LaScH2I4 [C2/m, no. 12] by HSE06+D3 -> ΔH_mix relative to LaHI2 (P63/mmc) and ScHI2 (P63/mmc) 30.68 meV/atom